compound; space group; case; method; remark; result
rhombohedral TiV2MoO6; R3; -1.2% equibiaxial strain in (11-20); DFT (r2SCAN); doubtful: the cells may be in different spin or electronic states, so their differences needn't come from the stated change; "mean NN distance 1.961 angstrom; shortest Ti–neighbor distance in the first coordination shell 1.886 angstrom; d_max from Ti to its first coordination shell 2.078 angstrom"
monoclinic In4Al3P6Sb; Cm; +4.5% [001]/[010] shear strain; hybrid DFT (HSE06); -; "mean NN distance 2.435 angstrom; shortest Al–neighbor distance in the first coordination shell 2.365 angstrom; d_max from Al to its first coordination shell 2.623 angstrom"
orthorhombic CsNa2Bi; Pmmn; uniaxial ε_[010] = -1.5%, ε⊥ = 0; hybrid DFT (HSE06); -; "mean NN distance 3.432 angstrom; shortest Na–neighbor distance in the first coordination shell 3.216 angstrom; d_max from Na to its first coordination shell 3.283 angstrom"
CsSiSe3; P-1; -; DFT (r2SCAN); doubtful: two programs disagree under PBEsol; "mean NN distance 2.536 angstrom; unit-cell edge length a 6.940 angstrom; length of lattice vector b 7.367 angstrom; unit-cell parameter c 7.816 angstrom; average of the 5 shortest interatomic distances from the Si site 2.476 angstrom"
tetragonal Sn2SSe; I41/amd; same cell size and shape as Pb2SSe; DFT (r2SCAN); -; "mean NN distance 2.976 angstrom; average of the 6 shortest interatomic distances from the Sn site 3.041 angstrom"
rhombohedral Ba2LaTaO6; R-3; uniaxial ε_[1-100] = +2.4%, ε⊥ = 0; hybrid DFT (HSE06); -; "mean NN distance 2.197 angstrom; shortest Ba–neighbor distance in the first coordination shell 2.756 angstrom; d_max from Ba to its first coordination shell 2.792 angstrom"
tetragonal Cs4TlCl5; I4; uniaxial ε_[100] = +2.4%, ε⊥ = 0; DFT (r2SCAN); -; "mean NN distance 3.312 angstrom; shortest Tl–neighbor distance in the first coordination shell 2.985 angstrom; d_max from Tl to its first coordination shell 3.360 angstrom"
hexagonal TaCuAl; P-62m; same cell size and shape as TaIrAl; DFT (r2SCAN); -; "mean NN distance 2.667 angstrom; average of the 11 shortest interatomic distances from the Cu site 2.743 angstrom"